Computed values

1. WSSe [#160], two-dimensional (2D) nanosheet, 1 layer: PBE+D3(BJ) (remark: doubtful) ionization energy 5.0 eV
2. SrMgHf2O6 [I-42m]: PBEsol calculated band gap 3.7 eV
3. MgPd2PtN3F3 [Pm]: PET-MAD-S 1.6 (machine-learned potential) highest zone-centre vibration of the computed cell 792.0 cm⁻¹
4. PbGeCSi(11-20) surface [#160], 7.7 Å film: PBE (remark: doubtful) density of states within about 0.2 eV of the Fermi level 0.161 states/eV per atom
5. Ge5SnSiC5 [Pm]: PET-OMat-S (machine-learned potential) bulk modulus 118 GPa
6. wurtzite InN, carbon-on-nitrogen substitution (C_{N}), 25% C: PW91 (remark: doubtful) net spin moment of the cell 0.311 μB, largest spin moment on one atom 0.169 μB
7. TiSi4C5 [#160], nitrogen-on-carbon substitution (N_{C}) (site 4 of 5), 6.67% N: PBEsol (remark: doubtful) calculated widest gap near the Fermi level 0.939 eV
8. InSi2VO8 [#119], neutral silicon vacancy (Vac_{Si}) (site 1 of 2), 36-atom cell: PBE net spin moment of the cell 3.998 μB, largest spin moment on one atom 0.956 μB
9. Al2S3(10-10) surface [#167], 7.0 Å film: HSE06 electron affinity 3.7 eV
10. Cd2TeSe [P-4m2], neutral Cd vacancy, 32-atom cell, from the pure elements: PBE (remark: doubtful) formation energy 2.7 eV
11. Hg3Cd2ZnS3Te3(010) surface [#8], 13.0 Å film: r²SCAN surface energy 0.2 J/m2
12. Nb2TiC3 [Immm]: PET-OMat-S (machine-learned potential) volume 11 Å³/atom
13. PtSn3Se8 [#12], two-dimensional (2D) nanosheet, 1 layer: LDA (remark: doubtful: it includes the strain energy of another functional's geometry) formation energy -0.3 eV/atom
14. MoGeSi [#12]: PBEsol density of states within about 0.2 eV of the Fermi level 0.133 states/eV per atom, shear modulus (Hill average) 166.1 GPa, Young's modulus (Hill average) 389.8 GPa, Poisson's ratio (Hill average) 0.173, longitudinal speed of sound in a polycrystal 7.370 km/s, transverse speed of sound in a polycrystal 4.634 km/s
15. Al2NiRu [#123]: PBEsol lattice constant a 2.971 Å, lattice constant c 5.676 Å, density 7.082 g/cm³, mean distance to the nearest neighbour 2.534 Å, shortest distance between two atoms 2.533 Å
16. Ge7C [P-3m1], neutral Ge vacancy (site 5 of 7), 48-atom cell: PBEsol mean outward shift of the defect site's first shell of neighbours -0.473 Å, largest shift of a host atom 0.510 Å
17. CaZnF4 [Cmmm], (010) surface, 7.1 Å film: vdW-DF-cx calculated band gap 5.2 eV
18. Co6NbGe6(10-11) surface [#191], 7.5 Å film: r²SCAN density of states within about 0.2 eV of the Fermi level 0.675 states/eV per atom
19. VPtNi [Imm2]: PBEsol lattice constant a 2.653 Å, lattice constant b 3.613 Å, lattice constant c 7.916 Å, density 13.34 g/cm³, mean distance to the nearest neighbour 2.575 Å, shortest distance between two atoms 2.563 Å
20. InGaAlAs3 [P3m1]: HSE06@PBE calculated band gap 1.1 eV
21. CaLi2SiO4(100) surface [#121], 10.0 Å film: BLYP+D3(BJ) ionization energy 6.6 eV
22. AlB2P2Sb [P3m1], (11-20) surface, 5.4 Å film: PBE surface energy 0.8 J/m2
23. YSc3InN5 [Imm2], (010) surface, 9.2 Å film: optB88-vdW (remark: doubtful: it includes the strain energy of another functional's geometry) surface energy 1.2 J/m2
24. ordered Sn0.5Si0.5(100) surface [#119], 8.0 Å film: RPBE (remark: doubtful: it includes the strain energy of another functional's geometry) surface energy 0.5 J/m2